Computed values

compound; symmetry; case; theory; remark; result
NiGaGe; F-43m; (110) surface, no spin; r²SCAN; -; γ_surf 1.23 J/m²
chalcopyrite ZnSnP₂(102) slab; I-42d, no. 122; -; r2SCAN+rVV10; -; γ_surf 1.01 J/m²
silver zinc gallium telluride AgZnGaTe₃; Cm, no. 8; temperature: 300, mass of: Ag, mass: 63.5; Boltzmann equation in r2SCAN, with Ag's mass set to 63.5; -; "directionally averaged κL at room temperature from the r2SCAN phonon BTE with one element's mass altered 4.02 W/m·K; largest eigenvalue of κ_lat (r2SCAN, phonon BTE, T = 300 K, one element's mass altered) 4.48 W/m·K; minimum over directions of the lattice thermal conductivity κl at room temperature from r2SCAN Boltzmann transport with mass substitution on one element 3.53 W/m·K; lattice thermal conductivity anisotropy κ_max/κ_min at room temperature with one element's mass changed (BTE, r2SCAN) 1.27; orientationally averaged lattice thermal conductivity κl at room temperature with monoisotopic elements and mass substitution on one species (Peierls–Boltzmann equation, r2SCAN) 4.07 W/m·K; mean relative phonon linewidth at room temperature (BTE, r2SCAN, one element's mass changed) 1.86 %"
HfSnO4; P2/c; -; r2SCAN, without spin-orbit coupling, over all directions; -; electron band mass 0.49 m0
Mn6Si2B; P-62m; -; r2SCAN, with independent particles; -; "imaginary refractive index k of the film at 248 nm 1.76; refractive index n of the film at 248 nm 2.15"
SrZnBi2; I4/mmm; -; r2SCAN, with independent particles; -; "imaginary refractive index k of the film at 365 nm 2.91; refractive index n of the film at 365 nm 2.53"
CaPtSb; Pnma; -; r²SCAN; -; formation energy -1.09 eV per atom
Ta₆Nb₃Te₂S₃; P2₁/m, no. 11; -; r2SCAN+rVV10; -; net magnetic moment μ 0.00 μB per atom
trirutile MgSb₂O₆; -; temperature: 300, grain: 100; Boltzmann equation in PET-MAD, on a structure that the potential relaxed and DFT didn't; -; "κC/(κP + κC) at room temperature (phonon BTE, ML potential) 1.00 %; MLIP-BTE ratio of four-phonon to total scattering for heat-conducting modes at room temperature 3.0 %; κ-weighted median phonon MFP (MLIP, BTE, 300 K) 93.7 nm; κ_lat (a axis, 300 K, MLIP-BTE) 26.25 W/m·K; κ_lat along the b axis at room temperature from the phonon Boltzmann equation with a machine-learned potential 26.25 W/m·K; κph ∥ c (300 K, BTE, ML potential) 30.02 W/m·K"
titanium niobium oxide TiNb₃O₆; R-3, no. 148; temperature: 300, carriers: holes, doping: 19; r²SCAN; -; "hole drift mobility along the second-best axis at room temperature from AMSET 16 cm2/V·s; polar optical phonon (POP) fraction of intrinsic hole scattering at room temperature 86 %; 1/τ_POP (holes, pure crystal, 300 K) 38.7 per ps; hole drift mobility μ computed using AMSET at a carrier density of 10¹⁹ cm⁻³ and 300 K 10 cm2/V·s; AMSET electrical conductivity at room temperature for a hole concentration of 10¹⁹ cm⁻³ 16 S/cm; maximum p-type power factor along the best axis at room temperature from AMSET 23.9 μW/(cm K²)"
Ni₂MnTi₃(PO₄)₆; R3, no. 146; -; r2SCAN+U; without scattering by spins; "a-axis lattice thermal conductivity κ_lat at room temperature (r2SCAN+U, phonon BTE) 2.45 W/m·K; r2SCAN+U phonon thermal conductivity in the b direction at room temperature from the Boltzmann transport equation 2.45 W/m·K; κL along c at room temperature (r2SCAN+U, phonon BTE) 2.22 W/m·K; maximum directional κL at room temperature from the r2SCAN+U phonon Boltzmann transport equation 2.45 W/m·K; average κL at room temperature without isotope scattering (r2SCAN+U, phonon BTE) 2.38 W/m·K"
indium tantalum sulfide In₂Ta₃S₆; R32, no. 155; -; r²SCAN; -; "width of the hyperbolic energy window 0.36 eV; CIELAB chroma C*ab 13; L* value 62.2; CIE a* 7; color coordinate b* -11; minimum plasma energy over polarizations 0.54 eV"
Sc-Co compound Sc₅Co₂; C2/c, no. 15; -; r²SCAN; -; formation energy -0.13 eV per atom
LaAgOTe; P4/nmm, no. 129; -; r²SCAN; -; high-frequency dielectric constant ε∞ (r2SCAN) 7.46
zinc beryllium oxide ZnBeO₂; I-42d, no. 122; -; Boltzmann equation in the hybrid HSE06; -; "wave-like tunneling fraction of κL at room temperature from the Boltzmann transport equation with HSE06 1.00 %; anisotropy factor κ_lat(max)/κ_lat(min) at room temperature from the BTE with the HSE06 hybrid functional 1.16; lowest principal lattice thermal conductivity κ_lat at room temperature with the HSE06 hybrid functional 23.8 W/m·K; HSE06-BTE average phonon linewidth normalized by frequency at room temperature 0.90 %; direction-averaged lattice thermal conductivity κ_lat at room temperature from the HSE06 phonon BTE 26.32 W/m·K"
Zr-Cu compound Zr₄Cu₃; I4/mmm, no. 139; (105) facet; r²SCAN; -; vacuum work function 4.04 eV
vanadium boride V₃B₂; P4/mbm, no. 127; -; time-dependent r2SCAN; -; position of the main maximum of −Im(1/ε) in TD-DFT 24.1 eV
copper cadmium aluminum sulfide CuCdAlS₃; Cm, no. 8; -; r²SCAN; -; "D_calc 4.05 g/cm³; E_hull (compound itself excluded from the hull) 28 meV atom⁻¹; energy of cohesion 3.79 eV per atom"
strontium calcium oxide SrCa₂O₃; P-3m1, no. 164; temperature: 300, grain: 20, mass of: Sr, mass: 40.1; Boltzmann equation in r2SCAN, with Sr's mass set to 40.1; -; "wave-like tunneling fraction of the lattice thermal conductivity at room temperature from the Boltzmann transport equation in r2SCAN with the mass of one element altered 2.45 %; 4-phonon to total scattering rate ratio τ_4ph⁻¹/τ_tot⁻¹ for heat-carrying modes with one element's mass rescaled (phonon BTE, r2SCAN, 300 K) 10.6 %; mean free path above which phonons carry half of the heat at room temperature (Boltzmann transport equation, r²SCAN, altered mass for one element) 21.2 nm; a-axis lattice thermal conductivity κ_lat at room temperature with mass substitution on one element (r2SCAN, phonon BTE) 14.03 W/m·K; r2SCAN lattice thermal conductivity κ_lat in the b direction at room temperature from the Boltzmann transport equation with one element's mass altered 14.03 W/m·K; c-axis lattice thermal conductivity at room temperature from the Boltzmann transport equation in r2SCAN with the atomic mass of one element altered 16.49 W/m·K"
Mn-Zn-Ga compound MnZnGa; P6₃/mmc, no. 194; -; r2SCAN+rVV10; -; bulk elastic modulus 91 GPa
lithium iridium oxide Li₄IrO₅; I4/m, no. 87; -; r²SCAN; -; formation energy -1.64 eV per atom
HgGaSbTe; I212121; (011) surface; r²SCAN; -; γ_surf 0.37 J/m²
magnesium telluride MgTe; F-43m, no. 216; temperature: 300; Boltzmann equation in PET-MAD, on a structure that the potential relaxed and DFT didn't; -; "directionally averaged lattice contribution to the thermal conductivity at room temperature (MLFF + BTE) 17.12 W/m·K; maximum directional lattice thermal conductivity κ_lat at room temperature (BTE with MLIP force constants) 17.12 W/m·K; Boltzmann-transport lattice thermal conductivity κl along the poorest-conducting direction at room temperature from a machine-learned force field 17.12 W/m·K; ratio of κL along the most conductive direction to that along the least conductive at room temperature (Boltzmann transport, ML interatomic potential) 1.00; average isotopically pure lattice thermal conductivity at room temperature (BTE, machine-learning potential) 17.95 W/m·K; average phonon linewidth-to-frequency ratio at room temperature from the Boltzmann transport equation with a machine-learned interatomic potential 0.90 %"
Sr₂OI₂; Ibam, no. 72; -; r2SCAN+rVV10; -; net magnetic moment μ 0.00 μB per atom
magnesium manganese telluride Mg₃MnTe₄; P-3m1, no. 164; -; r2SCANh; -; "theoretical band gap in the presence of spin-orbit coupling 2.09 eV; D_calc 5.08 g/cm³; E_hull (compound itself excluded from the hull) 61 meV atom⁻¹"
rubidium indium telluride RbInTe₂; I4/mcm, no. 140; -; AMSET without the carriers' screening of phonons (r2SCAN's bands fitted to HSE06's, with spin-orbit coupling); -; "polar optical phonon (POP) fraction of intrinsic hole scattering at 600 K 97 %; thermoelectric power factor (PF) anisotropy ratio, best/worst axis, with hole doping optimized for the best axis (AMSET, T = 600 K) 1.5; maximum p-type power factor along the best axis at 600 K from AMSET 9.9 μW/(cm K²); AMSET electrical conductivity at 600 K for a hole concentration of 10¹⁹ cm⁻³ 8 S/cm; hole drift mobility μ computed using AMSET at a carrier density of 10¹⁹ cm⁻³ and 600 K 5 cm2/V·s"
magnesium vanadium oxide Mg₂VO₃; P-3m1, no. 164; -; r²SCAN; -; "thermal-conductivity-weighted median phonon mean free path at room temperature from r2SCAN BTE calculations 25.8 nm; four-phonon scattering fraction for heat-carrying modes at room temperature from the Boltzmann transport equation with r2SCAN 7.4 %"
A15 Mo₃Si(221) slab; Pm-3n, no. 223; -; r²SCAN; -; γ_surf 3.03 J/m²
lithium cobalt niobium oxide Li₂Co₃NbO₈; P6₃mc, no. 186; -; r2SCAN+U; -; "rigidity modulus 86 GPa; Young's modulus E 223 GPa"
La2MgIn8; P4/mmm; -; r²SCAN; -; bulk elastic modulus 50 GPa
La₂Y₂As₃S; Cmmm, no. 65; -; r²SCAN; -; "rigidity modulus 49 GPa; Young's modulus E 122 GPa"
lanthanum telluride La₂Te; Pnma, no. 62; -; r²SCAN; -; bulk elastic modulus 37 GPa